First-principles data

Crystal	Symmetry	Functional	Shear modulus [GPa]	Young's modulus E [GPa]
NbTcOsAl	F-43m	r²SCAN	109	285
Co3Ir2Ga4Al2	P-3m1, No. 164	GGA-PBEsol	78	206
Co4SiSb2	P63/mmc, No. 194	r²SCAN	70	180
Rb3BiO	Cm, No. 8	r2SCAN+rVV10	7	19